InAlGaSe3 (space group Cm) was studied in HSE06+D3, where its InGa2Se3–InAl2Se3 mixing energy (C2/m endmembers as reference) equals -3.390 meV/atom.